Calculated properties

Task: estimate the HSE06 on r2SCAN geometries result for a Ga atom (bonded to 4 O; 3.92 Å from the defect) at interstitial H (charge -1; as H on metal; nearest metals Zn at 1.8 Å, Ga at 1.8 Å, In at 2.1 Å, In at 2.7 Å and Zn at 3.1 Å) in amorphous InGaZnO$_4$ (a-InGaZnO$_4$) (remark: such values missed their lab check; a learned potential made the glass; usually not the lowest form at this charge).
Answer: nuclear quadrupole coupling constant C_Q of ⁷¹Ga -11.7 MHz